Calculated properties

cotunnite-type stannous chloride, In substitutional on Sn, 1 in every 8 substituted
functional: rev-vdW-DF2
theoretical widest gap near the Fermi level: 1.695 eV
theoretical gap between filled and empty levels: 0.181 eV
lab value: undoped SnCl2 (Pnma): band gap = 3.9 eV

Si₅Ge₃ in #215
functional: WC
theoretical widest gap near the Fermi level: 0.387 eV
theoretical gap between filled and empty levels: 0.387 eV

Ge₃Si₃N₈ in #174
functional: PBE0@PBE
theoretical widest gap near the Fermi level: 5.552 eV
theoretical gap between filled and empty levels: 5.552 eV

MgAl₂O₄ (magnesium aluminate) in #74, Zn substitutional on Al (6-fold site), 1 in every 8 substituted
functional: DFT-PBE
theoretical widest gap near the Fermi level: 3.949 eV
theoretical gap between filled and empty levels: 0.000 eV

hexagonal Li3P in P63/mmc, Cd substituting for Li (9-fold site), under +2% of biaxial strain in the (0001) plane, 1 in 54
functional: DFT-PBEsol
theoretical widest gap near the Fermi level: 0.409 eV
theoretical gap between filled and empty levels: 0.000 eV

Ag₃VO₄ (silver orthovanadate) in #2, Cl substitutional on O (3-fold site), 1 in every 16 substituted
functional: vdW-DF-cx
theoretical widest gap near the Fermi level: 0.659 eV
theoretical gap between filled and empty levels: 0.000 eV

Al₆P₅As in #25
functional: PBE+D3
theoretical widest gap near the Fermi level: 1.462 eV
theoretical gap between filled and empty levels: 1.462 eV

Cs₂P₃ in #69
functional: DFT-PBEsol
theoretical widest gap near the Fermi level: 0.905 eV
theoretical gap between filled and empty levels: 0.727 eV

Sc₅InN₆ in #164, neutral antisite In on the Sc sublattice (site 3 of 3), 36-atom supercell
functional: hybrid DFT (HSE06)
theoretical widest gap near the Fermi level: 1.755 eV
theoretical gap between filled and empty levels: 1.755 eV

MgZn₄SSe₄ in #160, B substitutional on Zn (site 2 of 4), 1 in every 12 substituted
functional: B3LYP+D3(BJ)
theoretical widest gap near the Fermi level: 1.656 eV
theoretical gap between filled and empty levels: 0.000 eV

AlPO₄ (aluminum phosphate) in #82, neutral O vacancy defect, biaxial ε∥ = -1% on (001), 48 atoms/cell
functional: HSE06@PBE
theoretical widest gap near the Fermi level: 6.698 eV
theoretical gap between filled and empty levels: 6.698 eV
lab value: undoped AlPO4 (phase not stated): optical gap = 8.1 eV

BaCl₂ (barium chloride) in #62, neutral Cl vacancy defect (3-fold site), 24-atom supercell
functional: HSE06@PBE
theoretical widest gap near the Fermi level: 4.861 eV
theoretical gap between filled and empty levels: 0.907 eV
net spin moment of the cell: 1 μB
largest spin moment on one atom: 0.019 μB

SnSi₄C₅ in #160, Ge substitutional on Si (site 4 of 4), 1 in every 28 substituted
functional: PBE0+D3(BJ)
theoretical widest gap near the Fermi level: 2.559 eV
theoretical gap between filled and empty levels: 2.559 eV

Y₂ScInN₄ in #47, O substitutional on N (next to 2 In, 2 Sc and 2 Y), 1 in every 16 substituted
functional: DFT-PBE
theoretical widest gap near the Fermi level: 0.429 eV
theoretical gap between filled and empty levels: 0.000 eV

KMgAs in #59, Li substitutional on Mg, -3% biaxial strain in the (100) plane (indexed on the ordered cell), 1 in 8
functional: DFT-PBE
remark: doubtful: the moment doesn't fit the electron count, so bands are partly filled on this k-mesh
theoretical widest gap near the Fermi level: 1.233 eV
theoretical gap between filled and empty levels: 0.000 eV

Na2LiRh3O6 in C2/m, F substituting for O (site 2 of 2), 1 in 18
functional: hybrid DFT (HSE06)
theoretical widest gap near the Fermi level: 1.745 eV
theoretical gap between filled and empty levels: 1.745 eV
net spin moment of the cell: 1 μB
largest spin moment on one atom: 0.545 μB

orthorhombic silicon diselenide, neutral Se vacancy defect, 36-atom supercell
functional: HSE06@PBE
theoretical widest gap near the Fermi level: 2.594 eV
theoretical gap between filled and empty levels: 2.594 eV
lab value: undoped SiSe2 (phase not stated): band gap = 2.4 eV

kyanite (Al₂SiO₅), Ga substitutional on Al (site 2 of 4), 1 in every 8 substituted
functional: r²SCAN+rVV10
theoretical widest gap near the Fermi level: 6.131 eV
theoretical gap between filled and empty levels: 6.131 eV
lab value: undoped Al2SiO5 (kyanite, P-1): band gap = 9.4 eV (300 K, normal-incidence specular reflectance)

MgZn₅O₆ in #8
functional: rSCAN
theoretical widest gap near the Fermi level: 1.619 eV
theoretical gap between filled and empty levels: 1.619 eV

chalcopyrite BeSnAs₂, Ge substitutional on Sn, 1 in every 8 substituted
functional: mBJ
theoretical widest gap near the Fermi level: 1.170 eV
theoretical gap between filled and empty levels: 1.170 eV

ScCu₂InO₄ in #164, neutral antisite Cu on the In sublattice, biaxial ε∥ = -1% on (0001), 32 atoms/cell
functional: DFT-PBEsol
theoretical widest gap near the Fermi level: 0.605 eV
theoretical gap between filled and empty levels: 0.039 eV

ZrO₂ (zirconia) in #12
functional: PBE0@PBE
theoretical widest gap near the Fermi level: 7.130 eV
theoretical gap between filled and empty levels: 7.130 eV
lab value: ZrO2 (phase not stated): band gap = 5.8 eV

ScAlN₂ in #8, Ge substitutional on Al (site 3 of 3), 1 in every 9 substituted
functional: LAK
theoretical widest gap near the Fermi level: 1.529 eV
theoretical gap between filled and empty levels: 0.000 eV

ScTaO4 in Pnc2
functional: DFT-PBE
theoretical widest gap near the Fermi level: 3.689 eV
theoretical gap between filled and empty levels: 3.689 eV